Simulation summary

crystal	space group	system	functional	net magnetic moment of the 2-atom cell under a shear strain of 0% [μB]	net magnetic moment of the 2-atom cell under a shear strain of 1.4% [μB]	net magnetic moment of the 2-atom cell under a shear strain of 3.5% [μB]	net magnetic moment of the 2-atom cell under a shear strain of 7% [μB]	net magnetic moment of the 2-atom cell under a shear strain of 8.8% [μB]	net magnetic moment of the 2-atom cell under a shear strain of 9.4% [μB]
Co	P6_3/mmc	in shear on (0001) along [1-100], other stresses relaxed	GGA-PBEsol	3.14	3.14	3.15	3.15	3.16	3.17